{"compound": "low-density amorphous InGaZnO₄ (5.24 g/cm³)", "system": "O atom (bonded to 2 In and 1 Ga; to 3 In and 1 Ga without the defect; 1.62 Å from the defect) at an O vacancy holding two H (charge +2; as one H on metal and a hydroxyl; the missing O was bonded to 2 Ga and 1 Zn; nearest metals Ga at 1.9 Å, Ga at 1.9 Å, Zn at 2.6 Å, In at 3.6 Å and Ga at 3.8 Å)", "method": "LAK on r2SCAN geometries", "remark": "such values missed their lab check; a learned potential made the glass", "¹⁷O quadrupolar coupling constant C_Q [MHz]": -2.04}